Simulation summary

Calculations on Cr3Si on InGaAs2(110) with r²SCAN with HSE06 band edges (remark: this method failed a lab check: a barrier's change between two contacts on one III–V crystal; this method failed a lab check: a barrier's change between two nitrides or other such compounds on Si or Ge) yield an electron barrier of -0.19 eV and a hole barrier of 0.71 eV.
Calculations on orthorhombic perovskite barium titanate (010) contacted by Mn3Ga (001) with r²SCAN+rVV10 with HSE06 band edges (remark: this method failed a lab check: a barrier's change between two metals on one substrate) yield an electron barrier of 0.15 eV and a hole barrier of 3.36 eV.
Calculations on an YSn3/indium arsenide (100) Schottky junction with r²SCAN with HSE06 band edges (remark: this method failed its lab check) yield an electron barrier of -0.66 eV and a hole barrier of 0.91 eV.
Calculations on an Yb3Si5/4H-SiC (0001) Schottky junction with r²SCAN with HSE06 band edges (remark: this method failed its lab check) yield an electron barrier of 1.27 eV and a hole barrier of 1.87 eV.
Calculations on an yttrium/6H-SiC (000-1) Schottky junction with r²SCAN with HSE06 band edges (remark: this method failed its lab check) yield an electron barrier of 1.93 eV and a hole barrier of 0.98 eV.
With r²SCAN+rVV10 with HSE06 band edges, we obtain for Cu2CdGeTe4 (001) contacted by iron (100) (remark: this method failed a lab check: a barrier's change between two metals on one substrate) an electron barrier of 0.11 eV and a hole barrier of 0.42 eV.
With r²SCAN with HSE06 band edges, we obtain for a nickel arsenide/beryllium telluride (001) Schottky junction (remark: this method failed a lab check: a barrier's change between two contacts on one III–V crystal; this method failed a lab check: a barrier's change between two nitrides or other such compounds on Si or Ge) an electron barrier of 1.95 eV and a hole barrier of 0.46 eV.
Calculations on lanthanum zirconate (110) contacted by VNi3 (101) with r²SCAN+rVV10 with HSE06 band edges (remark: this method failed a lab check: a barrier's change between two metals on one substrate) yield an electron barrier of 1.30 eV and a hole barrier of 4.25 eV.